thermal ALD of NiSi2 on Si-terminated NiSi2(111) using Ni(CO)4 and then SiH4, doses: 10 Pa for 2 s then 100 Pa for 10 s, with 5 s purges by a mean-field microkinetic model on rev-vdW-DF2 (worse than guessing on published processes) (remark: this model missed its lab check; growth from the precursor alone may be false; the model has no sink for the precursor's carbon, so any that stays limits growth; saturation is unsure, as dense layers rebuild the surface; unlimited, CVD-like growth from an endless supply of gas) -> net Ni growth per cycle at 400 °C 2.2 atoms/nm², net Si growth per cycle at 400 °C 4.4 atoms/nm²